Compound & Symmetry & Case & Theory & First-shell Zr bond distance (max.) [angstrom] & ε$_{zz}$ (z normal to the (001) plane) [%] \\
\hline
monoclinic HfZrO$_{4}$ & Pc & -0.8% equibiaxial strain in (001) & DFT (r2SCAN) & 2.248 & 0.542 \\